{"formula": "Ta3Rh", "sg": "Pm-3n", "xc": "PBEsol", "E_f [eV/atom]": -0.33}
{"formula": "Sc3Ni2Al4", "sg": "Cmcm", "xc": "r2SCAN", "remark": "the magnetic order is undecided", "net magnetization [μ_B/atom]": 0.03}